Crystal, Space group, Functional, Remark, Mixing enthalpy with respect to C2/m NaBiTi₂O₆ and C2/m NaBiZr₂O₆ [meV atom⁻¹]
BiNaO₆TiZr, Cm, PBEsol+U, doubtful: it includes the strain energy of another functional's geometry, 4.647